| Compound | Space group | Method | Average distance d<sub>avg</sub> from Zr to the 4 nearest atoms [Å] |
|---|---|---|---|
| Ir<sub>4</sub>ZrHf<sub>3</sub>Ca<sub>2</sub> | C222, #21 | DFT (r2SCAN) | 2.684 |
| Nb2Zr2B3 | C2/m | DFT (r2SCAN) | 2.404 |
| PbZrCu<sub>2</sub>Au<sub>4</sub>Te<sub>8</sub> | Amm2, #38 | DFT (r2SCAN) | 2.792 |
| Hf5ZrP2As2 | Amm2 | DFT (r2SCAN) | 2.559 |
| La2Sc2HfZrPt4 | C222 | DFT (r2SCAN) | 2.705 |